First-principles data

Crystal  Space group  Functional  Remark  Energy relative to the P4/ncc structure [meV/atom]
tetragonal WO3 (tungstic oxide)  P-421m, No. 113  PBEsol  doubtful: it includes the strain energy of another functional's geometry  -2.81